r2SCAN+rVV10 predicts that the band of the N-C stretch of CH2 bonded to C and N (mixed with the N-C stretch of CH3 bonded to N; one mode per cell) at the reacting site after the step (O)2Hf(NEtMe)2* + H2O → (O)2Hf(NEtMe)(OH)* + HNEtMe (earlier: Hf(NEtMe)4 binds at O-H and loses NEtMe as HNEtMe, then the grafted group loses NEtMe as HNEtMe to another O-H) on amorphous SiO2 with 4.1 OH per nm² (1.5 nm² cell) (remark: one small patch, and a learned potential made the glass; the product may have lower forms) has a mean bond distance of the stretching bonds of 1.464 Å, a k∥ (Cartesian, interatomic, along the bond) of 17.8 eV/Å² and a contribution of the assigned motion to the band of 33 %.